Formula; System; Method; Remark; Overall charge on the molecule by Bader partitioning [e]; Spin moment on the molecule normalized to the free-molecule value; Intramolecular bond distance [Å]; Maximum atomic displacement of the glass [Å]; Glass-network distortion energy ΔE_dist [eV]
densified form of amorphous SiO2; one NO molecule, at the TS, bottleneck of one cell, ring = 9 Si + 9 O, d(bottleneck center–nearest atom) = 2.04 Å in the unperturbed host, guest–host d_min = 2.23 Å for N···O; r²SCAN+rVV10; "the glass is a bond-switching model; the search can miss sites where the gas takes an electron or reacts"; -0.09; 0.97; 1.171; 0.41; 0.61